DFT-r2SCAN run on AcFeN2 in P3_121 finished: Vzz(Fe) = -5.60 ×10²¹ V/m², Fe quadrupolar asymmetry parameter ηQ = 0.06, Vzz(Ac) = 19.7 ×10²¹ V/m², Ac quadrupolar asymmetry parameter ηQ = 0.54, Vzz(N) = 1.59 ×10²¹ V/m², N quadrupolar asymmetry parameter ηQ = 0.42
DFT-r2SCAN run on AlSrZn2 in Cmcm finished: Vzz(Sr) = 4.78 ×10²¹ V/m², Sr quadrupolar asymmetry parameter ηQ = 0.17, abs(CQ) for Sr = 35.3 MHz, position of the highest-frequency peak in the strontium NQR spectrum = 5.86 MHz, Vzz(Zn) = 3.89 ×10²¹ V/m², Zn quadrupolar asymmetry parameter ηQ = 0.95
DFT-r2SCAN run on C2EuN2S2 in C2/c finished: Vzz(N) = -3.60 ×10²¹ V/m², N quadrupolar asymmetry parameter ηQ = 0.41, abs(CQ) for N = 1.78 MHz, position of the highest-frequency peak in the nitrogen NQR spectrum = 1.52 MHz, Vzz(S) = 21.0 ×10²¹ V/m², S quadrupolar asymmetry parameter ηQ = 0.09
r2SCAN+rVV10 run on Bi2CuS4 in Pnma finished: Vzz(Cu) = 6.71 ×10²¹ V/m², Cu quadrupolar asymmetry parameter ηQ = 0.20, abs(CQ) for Cu = 35.7 MHz, position of the highest-frequency peak in the copper NQR spectrum = 18.0 MHz
r2SCAN+rVV10 run on BaYAuSe3 in P21/m finished: Vzz(Ba) = 3.67 ×10²¹ V/m², Ba quadrupolar asymmetry parameter ηQ = 0.15, abs(CQ) for Ba = 20.9 MHz, position of the highest-frequency peak in the barium NQR spectrum = 10.5 MHz, Vzz(Y) = -2.35 ×10²¹ V/m², Y quadrupolar asymmetry parameter ηQ = 0.91
r2SCAN+rVV10 run on La4SnAs2S in P2/m finished: Vzz(Sn) = 6.12 ×10²¹ V/m², Sn quadrupolar asymmetry parameter ηQ = 0.24, Vzz(S) = -1.19 ×10²¹ V/m², S quadrupolar asymmetry parameter ηQ = 0.01, abs(CQ) for S = 2.00 MHz, position of the highest-frequency peak in the sulfur NQR spectrum = 1.00 MHz
r2SCAN+U+rVV10 run on Cr2MgMn4O12 in C2 finished: Vzz(Mg) = -0.95 ×10²¹ V/m², Mg quadrupolar asymmetry parameter ηQ = 0.01, abs(CQ) for Mg = 4.59 MHz, position of the highest-frequency peak in the magnesium NQR spectrum = 1.38 MHz, Vzz(Cr) = 3.25 ×10²¹ V/m², Cr quadrupolar asymmetry parameter ηQ = 0.29
DFT-r2SCAN run on Pd3W in Pmmn finished: Vzz(W) = 5.82 ×10²¹ V/m², W quadrupolar asymmetry parameter ηQ = 0.67
DFT-r2SCAN run on Ag2Al2Zn in C2/c finished: Vzz(Al) = 1.08 ×10²¹ V/m², Al quadrupolar asymmetry parameter ηQ = 0.95, abs(CQ) for Al = 3.83 MHz, position of the highest-frequency peak in the aluminum NQR spectrum = 1.02 MHz
DFT-r2SCAN run on Ag2GaS4Sn in I-4 finished: Vzz(S) = -7.21 ×10²¹ V/m², S quadrupolar asymmetry parameter ηQ = 0.90, abs(CQ) for S = 12.1 MHz, position of the highest-frequency peak in the sulfur NQR spectrum = 6.82 MHz
DFT-r2SCAN run on Mg3HfZr3 in P63/m finished: Vzz(Mg) = -0.57 ×10²¹ V/m², Mg quadrupolar asymmetry parameter ηQ = 0.76, abs(CQ) for Mg = 2.72 MHz, position of the highest-frequency peak in the magnesium NQR spectrum = 0.749 MHz, Vzz(Hf) = 6.54 ×10²¹ V/m², Hf quadrupolar asymmetry parameter ηQ = 0.00
DFT-r2SCAN run on Rh3Sc2Zr in Cmmm finished: Vzz(Sc) = -0.21 ×10²¹ V/m², Sc quadrupolar asymmetry parameter ηQ = 0.30, abs(CQ) for Sc = 1.10 MHz, position of the highest-frequency peak in the scandium NQR spectrum = 0.234 MHz, Vzz(Zr) = 0.76 ×10²¹ V/m², Zr quadrupolar asymmetry parameter ηQ = 0.17